Formula; Case; Functional; Remark; Adsorption energy before reaction (negative if bound) [eV]; Reaction energy (from the separated reactants to the separated products) [eV]; Reaction energy (from the separated reactants to the adsorbed products, before desorption) [eV]; Desorption energy of the gaseous product [eV]
α-cristobalite SiO₂(101) surface with a single-silanol density of 4.9 nm⁻²; "reaction O-Sn(NMe2)3* + NH2 → O-Sn(NMe2)2(NMeCH2)* + NH3 (hydrogen abstraction by a radical; following O-H* + Sn(NMe2)4 → O-Sn(NMe2)3* + HNMe2; the grafted Sn is bonded to one O of the surface), 1.63 nm² slab cell"; rev-vdW-DF2//r2SCAN+rVV10; not checked against measurements; -0.28; -0.93; -1.42; 0.50
H-covered Si(001)-2×1; "reaction Si3H8(g) + H* → SiH3* + Si2H6(g) (exchange with a surface group; the molecule's Si atom gives one of its own H atoms to the leaving group, and takes the surface's) at a surface Si atom, 2.36 nm² cell"; ωB97M-V//r2SCAN+rVV10; not checked against measurements; -0.61; -0.27; -0.64; 0.37